First-principles data

Formula	Case	Theory	Cu 2p3/2 binding energy (referenced to the Fermi level, calibrated to one measured line) [eV]	Cu 2p3/2 CLS relative to the substrate component [eV]
clean Cu(111) surface	surface Cu atom (bonded to 9 Cu, and to C of the adsorbate; 0.1 Å above the adsorbate-free surface's top heavy atom; one of 2 alike) beside intact adsorbed C2H2, coverage 1.14 per nm²	PBEsol ΔSCF on r2SCAN+rVV10 geometries	932.78	-0.03